We ran r2SCAN+rVV10 on polar orthorhombic (Pca21) Hf0.5Zr0.5O2 with Sr on 3.12% of the cation sites and compensating vacancies on 1.56% of the O sites ((001) film at -2% biaxial strain, one quasi-random Zr16Hf15SrO63 cell, uniform polarization reversal with the polar and spacer layers swapping roles) and found that its mean displacement of the anion sublattice relative to the cation sublattice is 0.565 Å and its mean effective charge of an anion over its switching displacement is -2.04 e.

When polar o-phase ZrO₂ (Pca21, No. 29) with anion-site fractions of 3.12% N and 3.12% Cl (stress-free, Zr32O60N2Cl2 cell, uniform polarization reversal through the tetragonal structure) is calculated with r2SCAN+rVV10, the mean displacement of the anion sublattice relative to the cation sublattice is 0.596 Å and the mean effective charge of an anion over its switching displacement is -1.86 e.

When polar orthorhombic (Pca21) HfO2 with Be on 3.12% of the cation sites and compensating vacancies on 1.56% of the O sites ((001) film at -2% biaxial strain, one quasi-random Hf31BeO63 cell, uniform polarization reversal with the polar and spacer layers swapping roles) is calculated with r2SCAN+rVV10, the mean displacement of the anion sublattice relative to the cation sublattice is 0.527 Å and the mean effective charge of an anion over its switching displacement is -2.06 e.

When polar orthorhombic (Pca21) ZrO2 with La on 6.25% of the cation sites and compensating vacancies on 1.56% of the O sites ((001) film at 0% biaxial strain, one quasi-random Zr30La2O63 cell, uniform polarization reversal through the tetragonal structure) is calculated with r2SCAN+rVV10, the mean displacement of the anion sublattice relative to the cation sublattice is 0.492 Å and the mean effective charge of an anion over its switching displacement is -1.97 e.

We ran r2SCAN+rVV10 on polar orthorhombic (Pca21) ZrO₂ with Sn on 6.25% of the cation sites ((111) film at +2% biaxial strain, one quasi-random Zr30Sn2O64 cell, uniform polarization reversal with the polar and spacer layers swapping roles) and found that its mean displacement of the anion sublattice relative to the cation sublattice is 0.484 Å and its mean effective charge of an anion over its switching displacement is -1.93 e.

When calcium- and hafnium-codoped wurtzite Al₀.₆₇Sc₀.₃₃N, with 8.33% and 8.33% of cation sites occupied, respectively (stress-free, one quasi-random Al24Sc16Hf4Ca4N48 cell, uniform polarization reversal through the layered hexagonal structure) is calculated with r2SCAN+rVV10, the mean displacement of the anion sublattice relative to the cation sublattice is 0.885 Å and the mean effective charge of an anion over its switching displacement is -3.11 e.